Computed values

Ti2FeIr in Fm-3m, (110) surface, 8.5 Å film
functional: r²SCAN
remark: doubtful
surface energy: 2.30 J/m²

ScIn2N3 in P3m1, (11-20) surface, 7.0 Å film
functional: AM05
electron affinity: 3.39 eV

Mg7InSn2 in I4/mmm
functional: r²SCAN+D3(BJ)
formation energy: -0.16 eV per atom

beta-SrHN, (010) surface, slab thickness = 7.8 Å
functional: HSE06
ionization energy: 3.58 eV

Ti6Sn2O in Fm-3m, (111) surface, slab thickness = 4.8 Å
functional: HSE06
calculated band gap: 0.00 eV

Fe2Rh2Pt5 in Fmmm
functional: r²SCAN
lattice constant a: 3.906 Å
lattice constant b: 11.37 Å
lattice constant c: 11.72 Å
density: 16.50 g/cm³
mean distance to the nearest neighbour: 2.662 Å
shortest distance between two atoms: 2.656 Å

In8AlGaAs10 in Cm
functional: HSE06
remark: doubtful: it includes the strain energy of another functional's geometry
energy of mixing from In4AlAs5 and In4GaAs5 in the Imm2 structure: 0.159 meV/atom

Cd2SnSiAs4 in I-42m, point defect V_Si^{0}, 32-atom supercell
functional: HSE06
density of states within about 0.4 eV of the Fermi level: 0.296 states/eV per atom

4H-PbI2 in P63mc, sheet, 4 layers
functional: LDA
ionization energy: 6.43 eV

ZrSHBr, point defect V_Zr^{0} in a sheet, 48-atom supercell, elemental reference states
functional: r²SCAN
formation energy: 5.90 eV

BZrN2Cl in I-4m2, (100) surface, slab thickness = 7.8 Å
functional: r²SCAN
electron affinity: 3.93 eV

Co7ReFe8 in Fd-3m, well-separated dopants
functional: r²SCAN+rVV10
remark: doubtful: it includes the strain energy of another functional's geometry
interaction energy of the pair (negative for attraction): 0.189 eV

IrCu, (100)-oriented film, slab thickness ca. 11 Å, Miller indices {111} referred to the underlying cubic lattice
functional: LDA
work function: 5.33 eV

Ta3WO6 in R3, point defect Zr_Ta (site 3 of 3), 1 of 12 replaced
functional: LDA
density of states within about 0.4 eV of the Fermi level: 0.369 states/eV per atom

KGa in Pnma, neutral Ga vacancy, 32-atom cell
functional: GGA-PBEsol
density of states within about 0.4 eV of the Fermi level: 0.398 states/eV per atom

kyanite (Al2SiO5) in P-1
functional: vdW-DF2
remark: doubtful: it includes the strain energy of another functional's geometry
formation energy: -3.23 eV per atom
lab value: formation enthalpy = -618.7 kcal/mol (kyanite, 298 K)

Sn7Ge9 in P3m1, neutral Sn vacancy (site 2 of 7), 48-atom cell, Ge-rich
functional: vdW-DF-C09
remark: doubtful: it includes the strain energy of another functional's geometry
formation energy: 1.91 eV

SrAuAs in P-6m2, (11-20) surface, slab thickness = 8.9 Å
functional: r²SCAN
mean distance to the nearest neighbour: 2.707 Å
distance between the film's outermost nuclei: 7.008 Å
shortest distance between two atoms: 2.472 Å

CaMgGe in Pnma, (001) surface, slab thickness = 16.6 Å
functional: r²SCAN
surface energy: 0.90 J/m²

Cs4RhO4 in C2/m, point defect P_O, 1 of 16 replaced
functional: HSE12
calculated widest gap near the Fermi level: 1.939 eV
calculated gap between filled and empty levels: 1.939 eV
net spin moment of the cell: 9 μB
largest spin moment on one atom: 1.749 μB

Ca3PdIn3Ge2 in P31m, point defect V_Ge^{0}, 27-atom supercell
functional: SOGGA
density of states within about 0.4 eV of the Fermi level: 0.346 states/eV per atom

Cu4Al2InGaO8 in C2/m
functional: HSE06
mean distance from Ga to its 6 nearest neighbours: 2.005 Å
mean distance from In to its 6 nearest neighbours: 2.122 Å

TaMnPt2 in I4/mmm, (100) surface, slab thickness = 7.7 Å
functional: GGA-PBEsol
mean distance to the nearest neighbour: 2.684 Å
distance between the film's outermost nuclei: 6.282 Å
shortest distance between two atoms: 2.609 Å

MgY4In3 in I4/mmm, (100) surface, 7.9 Å film
functional: GGA-PBEsol
density of states within about 0.2 eV of the Fermi level: 1.126 states/eV per atom

AgTaSe2S in Cmc21
functional: r²SCAN
remark: doubtful: the gap is so narrow that the bands may be inverted
electron effective mass: 0.60 electron masses

Ca2HfPbO6 in P21/c, (010) surface, slab thickness = 11.6 Å
functional: HSE06
electron affinity: 3.76 eV

MgZnSi2P4 in I-4, point defect Sn_P, 1 of 16 replaced
functional: GGA-PBEsol
remark: doubtful
calculated widest gap near the Fermi level: 0.265 eV

TiPdSi in Pnma, point defect Ge_Si, 1 of 8 replaced
functional: HSE06
remark: doubtful: it includes the strain energy of another functional's geometry
substitution energy: 0.40 eV

Ag3Sn4 in C2/m, (001) surface, 11.1 Å film
functional: r²SCAN+SOC
density of states within about 0.2 eV of the Fermi level: 0.339 states/eV per atom

hexagonal GaTe, point defect Be_Te, with 25% beryllium
functional: r²SCAN+rVV10
lattice constant a: 3.955 Å
lattice constant c: 16.50 Å
mean distance from the doped site to its 3 nearest neighbours: 2.513 Å
change in volume per atom: -8.171 %

AuSn5Sb4 in I4/mmm, (100) surface, slab thickness = 6.4 Å
functional: HISS
remark: doubtful
density of states within about 0.2 eV of the Fermi level: 0.328 states/eV per atom

InAlS2 in Pnma, neutral Al vacancy, 32-atom cell, from the pure elements
functional: LDA
remark: doubtful
formation energy: 1.94 eV